Task: estimate the r²SCAN+rVV10 shifted to the HSE06 gap result for Cd(CH4N2S)2(SCN)2 (bis(thiourea) cadmium thiocyanate) (P-1).
Answer: refractive index at 589 nm (at 38° from a) 1.71, refractive index at 589 nm (at 51° from c) 1.89 and refractive index at 589 nm (at 39° from c) 2.23

Task: estimate the r²SCAN+rVV10 shifted to the HSE06 gap result for YAg2Cl5 (yttrium silver chloride) (C2/c).
Answer: refractive index at 589 nm (at 24° from c) 1.88, refractive index at 589 nm (along b) 1.92 and refractive index at 589 nm (at 44° from a) 1.93

Q: What does r2SCAN meta-GGA give for the Mo-Ru-Al compound MoRu6Al5 (Cmmm)?
A: The states at the Fermi level per eV per atom of its element (Mo 4d) is 0.26, the states at the Fermi level per eV per atom of its element (Ru 4d) is 0.86 and the states at the Fermi level per eV per atom of its element (Al 3p) is 0.13.

Task: estimate the r²SCAN shifted to the HSE06 gap result for RbPaAs2O6 (R-3).
Answer: onset of direct absorption at 1 per μm 4.69 eV, calculated onset above band gap 0.35 eV, onset of direct absorption at 10 per μm 4.99 eV, direct absorption at 589 nm 0.00 per μm and efficiency of an ideal solar cell 0.5 μm thick by direct absorption 0.0 %